DFT results

We ran DFT-PBE on neutral P on the As site in ordered GaP0.5As0.5 (P-4m2) (32-site supercell, all Δμ = 0 relative to the elemental phases) and found that its E_form is -0.15 eV.